Calculated properties

| Compound | Space group | Case | Theory | Remark | Result |
|---|---|---|---|---|---|
| Al2O3 on GaN(0001) | - | Ga atom (bonded to 3 N at 1.88 to 1.89 Å; 2.4 Å from the defect's centre; 1.2 Å into the GaN from the interface at the Ga face (0001) of GaN) at an O vacancy (charge +2; 1.1 Å into the amorphous Al2O3 from the interface at the Ga face (0001) of GaN) in a stack | HSE06 ΔSCF | atoms' shifts narrowly missed their lab check; one small model of the interface; the glass has partly ordered; includes a wider rearrangement of the stack | Ga 2p BE shift vs. the same atom without the defect 1.11 eV |
| N at the coincidence interface of Cu(111) with Mo(110) | - | one solute atom per 1.11 nm², matched at 10:8 surface cells, rotated by 5.3°, Mo strained by 0.3% and -1.7% | r2SCAN | this method missed its lab check; an idealized interface, with no sites tried inside the Mo; the conductor would break within itself first | Rice-Wang embrittlement energy per solute atom, signed negative for embrittlers and positive for cohesion enhancers, solute ending up on the Mo fracture surface -1.55 eV; solute-induced change in work of separation, with the solute on the Mo side after fracture -0.22 J/m^2 |
| the reaction Si2H6* → 2 SiH3* on Ru/Si-terminated CsCl-type RuSi(110) precovered with 3.1 PF3 per nm² | - | 0.97 nm² cell | rev-vdW-DF2 | this method missed its lab check on clean surfaces' barriers; the barrier may be too low, as DFT didn't follow the whole path | reverse barrier height, E_b,rev, from products at infinite separation on the surface 1.27 eV; apparent activation energy relative to the gas-phase reactant -1.24 eV; transition-state destabilisation relative to the clean surface, both energies referenced to the gas (positive = less stable) 0.65 eV |
| bare Ta(110) | - | C atom (in C6H18N3Si; bonded to 3 H and N; 5.1 Å above the adsorbate-free surface's top heavy atom; one of 5 alike) of reacted SiH(NMe2)3 (split into C6H18N3Si (on Ta) and H (on Ta)), coverage 0.81 per nm² | r2SCAN on r2SCAN+rVV10 geometries | other products may be lower | net Bader charge of the carbon atom in the ground state 0.38 e; CLS_max − CLS_min for C 1s over like atoms (initial state) 0.17 eV |
| nonpolar o-phase (Pbcn) ZrO2 (010) film with 6 layers of metal ions and vacuum on both sides | - | H2O adsorbed on both surfaces at 2 per 26 Å² each, indexed to lattice parameters 5.0, 5.6 and 5.2 Å | r2SCAN+rVV10 | not checked against measurements; the Pbcn crystal isn't quite a minimum; it may have no barrier to the lower form; only metastable | mean bond length in cation plane 1 from each surface, averaged over both sides 2.095 Å; mean bond length in cation plane 2 from each surface, averaged over both sides 2.096 Å; mean bond length in cation plane 3 from each surface, averaged over both sides 2.096 Å |
| amorphous ternary oxide containing gallium and zinc in a mole ratio of 1 to 1 | - | Zn atom (bonded to 2 O and 1 H; to 3 O without the defect; 1.71 Å from the defect) at an O vacancy holding one H (charge +1; as H on metal; the missing O was bonded to 2 Ga and 1 Zn; nearest metals Ga at 1.8 Å, Zn at 2.0 Å, Ga at 2.8 Å, Ga at 3.5 Å and Ga at 3.6 Å) | r2SCAN | such values missed their lab check; a learned potential made the glass | C_Q(⁶⁷Zn) 43.2 MHz; EFG tensor asymmetry 0.32 |
| fully H-passivated 4H-SiC(000-1) surface, with one H bonded to every outermost C atom | - | etch step (*Si)3CH + Cl(g) → (*Si)3C• + HCl(g) (Cl• taking H), lateral cell area of 0.98 nm² | r2SCAN+rVV10 | this method missed its lab check on barriers; no saddle was found; on the hexagonally stacked one of this polytype's two terraces; semilocal DFT tends to lower or remove radicals' barriers; the gas has taken charge in one state, which semilocal DFT tends to put too low | barrier height measured from the adsorbed state 0.95 eV |
| gas-phase reaction Fe(iPr-amd)3 + H2O → Fe(OH)(iPr-amd)2 + HiPr-amd | - | iPr-amd: N,N'-diisopropylacetamidinato | transition-state theory on ωB97M(2)//PBE0-D3(BJ) | not checked against measurements; a ground state's spin is unsure; the barrier from the reactants' complex may be much higher | log10 of the reaction frequency per molecule (s⁻¹) in 100 Pa of co-reactant at 200 °C -2.9; log10 of the reaction frequency per molecule (s⁻¹) in 100 Pa of co-reactant at 300 °C -2.1; log10 of the reaction frequency per molecule (s⁻¹) in 100 Pa of co-reactant at 400 °C -1.6 |
| cubic Sc2O3 | Ia-3 | interstitial Pt | DD-RSH-CAM | the guest may have taken a host atom's site | nearest-neighbour Pt–O distance, charge state -2 2.30 Å |
| C-type Y2O3 | - | substitutional Hf impurity at the Y site complexed with a substitutional Al impurity at the Y site, net charge +1, two Y sites with Y–O bond lengths of 2.25–2.33 Å (×6) and 2.28 Å (×6) respectively | r2SCAN | such values missed their lab check | initial-state O 1s core-level binding energy shift relative to the pristine crystal for an atom 1.6 Å from the defect center 0.11 eV; initial-state O 1s core-level binding energy shift relative to the pristine crystal for an atom 1.7 Å from the defect center 0.00 eV; initial-state contribution to the O 1s XPS binding-energy shift from the pristine crystal, averaged over 2 atoms 2.5 Å from the defect centre 0.49 eV; initial-state O 1s core-level binding energy shift relative to the pristine crystal for an atom 2.8 Å from the defect center 0.46 eV; initial-state O 1s core-level binding energy shift relative to the pristine crystal for an atom 2.9 Å from the defect center 0.49 eV; initial-state O 1s core-level binding energy shift relative to the pristine crystal for an atom 3.1 Å from the defect center 0.41 eV |
| the aqueous cleavage of the Si-O bond of SiH3-OSiH3 (a cluster model of hydrogen silsesquioxane) by OH⁻ | - | 3 further explicit waters, etchant at 1 mol/L, associative path | ωB97M-V/SMD//B3LYP-D4 | this method missed its lab check; the change with temperature is unreliable | Gibbs free energy barrier at 80 °C (largest rise from the reactants or any preceding minimum) 41.7 kJ mol⁻¹; log10 k (Eyring, per bond, k in s⁻¹, 80 °C, 1 M etchant) 6.7 |
| Si-N cleavage by F⁻(aq) + NH4⁺(aq) in Si(OH)2F-NHSiH3 (SiN cluster model) | - | 1 M pre-complexed etchant, +3 explicit H2O, associative route | B3LYP-D4/C-PCM | this method missed its lab check; ωB97M-V's Si-N barriers are far below those from measured etch rates | Gibbs free energy rise ΔG (25 °C, between the two barrier-defining points of ωB97M-V) 37.6 kJ mol⁻¹ |